## ZrRb2Cl4Br2 (space group I4/m), tantalum replacing zirconium, 1/4 substitution
r²SCAN results
a-axis length: 7.267 angstrom
c-axis lattice parameter: 10.66 angstrom
mean dopant-site bond length (CN = 6): 2.468 angstrom
relative change in volume per atom: -0.786 %